First-principles data

crystal	system	method	remark	¹⁷O QCC (C_Q) [MHz]	quadrupolar asymmetry parameter ηQ
low-density non-crystalline InGaZnO4 (mass density 5.24 g/cm³)	O atom (bonded to 2 Ga and 1 Zn; 3.11 Å from the defect) at an O vacancy holding one H (charge +1; as H on metal; the missing O was bonded to 1 Ga and 2 Zn; nearest metals Ga at 1.6 Å, Zn at 2.0 Å, Zn at 2.1 Å, Zn at 3.4 Å and Ga at 3.6 Å)	DFT (r2SCAN)	such values missed their lab check; a learned potential made the glass	4.07	0.38